Simulation summary

crystal, symmetry, case, functional, remark, result
ScNbP₂Cl₂, No. 187, -, PBE+D3(BJ), -, DOS near E_F (about ±0.2 eV) 0.575 states/eV per atom
HfZrNbN₃, No. 44, under biaxial strain of +1.5% in the (100) plane, PBE, -, DOS near E_F (about ±0.2 eV) 0.355 states/eV per atom; E_strain 8.060 meV per atom; average in-plane stress (σ_xx + σ_yy)/2 (tensile > 0) 7.349 GPa
MnCoAs, No. 129, under biaxial strain of +2% in the (001) plane, AM05, doubtful, DOS near E_F (about ±0.2 eV) 0.381 states/eV per atom; spin polarisation in the vicinity of the Fermi level -15.07 %
CsYAg₈, No. 12, in the CsYZn₈ lattice, PBE, -, DOS near E_F (about ±0.2 eV) 0.414 states/eV per atom
GeSSe, No. 156, -1% uniaxial strain parallel to [112̄0], r2SCAN+rVV10, -, DOS near E_F (about ±0.2 eV) 0.166 states/eV per atom
Fe₄Co₃, No. 146, at p = 10 GPa, PBE, doubtful, DOS near E_F (about ±0.2 eV) 1.884 states/eV per atom; largest on-site spin moment 1.501 μB
CuIn₂, No. 164, -, r2SCAN, -, DOS near E_F (about ±0.2 eV) 0.324 states/eV per atom; mean Fermi velocity ⟨v_F⟩ 11.47 10⁵ m/s
In₂GaN₂As, No. 156, -, LDA, -, DOS near E_F (about ±0.2 eV) 0.197 states/eV per atom
PdS₂, No. 194, -, PBEsol, doubtful, DOS near E_F (about ±0.2 eV) 0.300 states/eV per atom
TaNb₃N₄, No. 12, -, r2SCAN, -, DOS near E_F (about ±0.2 eV) 0.364 states/eV per atom
Pd₂GeSi, No. 99, -, revTPSS, doubtful, DOS near E_F (about ±0.2 eV) 0.251 states/eV per atom
NbWTe₄, -, atomically thin sheet, r2SCAN, -, DOS near E_F (about ±0.2 eV) 0.585 states/eV per atom